Simulation summary

α-cristobalite SiO₂(101) with 4.9 Q³ silanols/nm², C atom (in C8H20MoN3; bonded to 3 H and C; one of 6 alike) of the adsorbed product of the step O-Mo(NtBu)2(NMe2)* + NH3 → O-Mo(NtBu)2(NH2)* + HNMe2 (earlier: Mo(NtBu)2(NMe2)2 binds at O-H and loses NMe2 as HNMe2), surface coverage 0.61 nm⁻² by PBEsol ΔSCF on r2SCAN+rVV10 geometries (remark: its lab check passed, but had no case like this; the product may have lower forms) → C 1s core-electron binding energy (CEBE) from the adsorbate-free substrate's vacuum level on a scale anchored to one measured line 290.17 eV
a (001) superlattice of rock-salt MgO and CaO, 2 and 2 cation planes in turn, stress-free, space group P4/nmm, pseudocubic axes a ≤ b, single domain at 0 K and fixed strain by r2SCAN+rVV10 with PBEsol's Born charges and ε∞ (remark: not checked against measurements; r2SCAN+rVV10 misses the rise in permittivity seen in real (Be,Mg)O films) → directionally averaged static relative permittivity εr 34.4, out-of-plane static dielectric constant 10.8, εa(0) 46.2, b-axis static dielectric constant 46.2, static k value in the c direction 10.8
fluorinated wurtzite ZnO(0001), with 5.6 bridging F per nm², after replacing 2.8 O per nm² by 2 F each, reaction O(surface) + F2(g) → 2 F(surface) + 1/2 O2(g), 1.08 nm² cell by RPBE//r2SCAN+rVV10 (remark: not checked against measurements; a rebuilt layer, which a real surface needn't reach; the polar slab has an unscreened field) → mean energy of reaction for building up this coverage from zero -4.33 eV
In-Ga-O in the amorphous phase (In:Ga at. ratio 3:1), O atom (bonded to 3 In and 1 Ga at 1.91 to 2.29 Å), quenched structure 4, no defects by r2SCAN meta-GGA (remark: such values missed their lab check; a learned potential made the glass; the sign means little, as η is near 1) → ¹⁷O quadrupole coupling constant (C_Q) -1.87 MHz, electric field gradient asymmetry parameter 0.98
gaseous i-Si4H10⁺, doublet, cation of: isotetrasilane by ωB97X-D3(BJ) → lowest Hirshfeld spin population on one silyl ligand 0.03, highest Hirshfeld spin population on one silyl ligand 0.28
bare Cu(111), (diisopropylamino)silane adsorbed on a full inhibitor layer of butanethiol (bound by BuSH → C4H9S* + ½ H2; 6.1 per nm²), less one molecule per cell,, 1.48 nm² cell by transition-state theory on optB88-vdW//r2SCAN+rVV10 (remark: not checked against measurements; with estimated vibrations) → log10 of the molecular desorption rate constant in s⁻¹ at 150 °C 10.1, log10 of the molecular desorption rate constant in s⁻¹ at 250 °C 11.6, log10 of the molecular desorption rate constant in s⁻¹ at 350 °C 12.5
Ir(CO)4 adsorbed on Ir(111) by rev-vdW-DF2 (remark: a ligand is bound by another atom than usual; some starts fell apart, so it may be short-lived) → q_ads (Bader) -0.48 e, adsorbate-induced work function change, one adsorbate per 1.03 nm² 0.36 eV, top harmonic vibrational frequency of the adsorbed species 2036 cm-1
Si, As–vacancy pair (E center) (V_Si–As_Si), overall spin moment 1 μB when the defect charge is 0, 0 μB when it is -1 by HSE06 hybrid DFT (remark: the spin is unsure) → mass-weighted lattice relaxation ΔQ between the 0 and -1 charge states 4.30 amu^½ Å, largest single-atom relaxation between charge states 0 and -1 0.43 Å